Calculated properties

HoBi₂O₄Cl in P4/mmm by r2SCAN → energy separation ΔE to the next valence band 0.63 eV
Ti4TaN4 in I4/m by r2SCAN (remark: metallic, and in good metals electrons carry most of the heat) → B/G ratio 1.68, speed of longitudinal sound waves 8.07 km s⁻¹, vt 4.65 km s⁻¹, average elastic wave velocity vm 5.16 km s⁻¹, TD 699 K, minimal lattice thermal conductivity (k_min) 2.0 W m-1 K-1